Computed values

CCSD(T)//PBE0-D3(BJ) run on the gas-phase reaction SiMe3Cl + NH3 → SiMe3(NH2) + HCl finished: ΔH_rxn at 298 K = 54.3 kJ/mol
RPBE on r²SCAN geometries run on Ag substituting for Ta in amorphous Cu50Ta50, mean over sites (remark: not checked against measurements; a learned potential made the glass; only 2 sites gave a value) finished: ΔE_sub, reference: bulk Ag, bulk Ta = 0.91 eV